Computed values

Mo₂CSi in P6̄m2, Mo-site vanadium, 1 in 18 / PET-OMat-S (machine-learned potential) / substitution energy -0.3 eV
TiTa₅C₃ in R3, Zr_Ta center (site 2 of 3), 1 in 20 / PET-OMAD-S (machine-learned potential) / substitution energy 0.2 eV
CaCoGa₄ in P2₁/m, Al_Co center, 1 in 4 / r²SCAN / substitution energy 0.4 eV
Ag2ZnAlTe4 in I-4, In substituting for Al, 1 in 4 / r2SCAN+SOC (remark: doubtful: it includes the strain energy of another functional's geometry) / substitution energy 0.2 eV